DFT results

compound & symmetry & method & K0 [GPa] \\
\hline
BiCuOTe & P4/nmm & r2SCAN & 75 \\
CdAuRb₂ & Cmcm & r²SCAN+rVV10 & 11 \\